Formula; Space group; Functional; Result
orthorhombic samarium aluminate; -; PBE0, of the electrons alone, at long wavelengths; "birefringence δ 0.032; n 1.977"
Cu3SbSe3; Pnma; r2SCAN+D3; "frequency of the most intense Raman mode above 50 cm⁻¹ 212 cm-1; absolute Raman efficiency of the dominant line at wavenumbers greater than 50 cm⁻¹ 34172.7 10⁻⁹ per cm and steradian; Raman efficiency summed over all non-longitudinal modes above 50 cm⁻¹ 91136.6 10⁻⁹ per cm and steradian; fraction of the total integrated Raman intensity in the strongest peak 37 %; highest Γ-point phonon frequency without LO–TO splitting 230 cm-1"
rhombohedral LiGe3SbTe5; No. 160; r2SCAN+rVV10; bulk modulus 38 GPa
hexagonal Zr2Hf; No. 191; DFT-r2SCAN; "bandwidth of hyperbolic dispersion 0.00 eV; CIE 1976 a,b chroma 2; lightness index L* 79.1; color coordinate a* -1; CIE b* -2; minimum plasma energy over polarizations 3.69 eV"